First-principles data

Formula & Space group & Method & Result \\
\hline
MgAl2Te3Se & P1, triclinic & r²SCAN+rVV10 & nearest neighbours (Al–Se) 2.42 Å; nearest neighbours (Mg–Se) 2.59 Å; nearest neighbours (Al–Te) 2.62 Å \\
PuBr3-type dysprosium chloride & - & r²SCAN+rVV10 & nearest neighbours (Dy–Cl) 2.65 Å \\
B1 yttrium monosulfide & - & DFT (r2SCAN) & nearest neighbours (Y–S) 2.76 Å \\
MnSbSe4 & C2/m & r²SCAN+rVV10 & nearest neighbours (Mn–Se) 2.49 Å; nearest neighbours (Sb–Se) 2.73 Å \\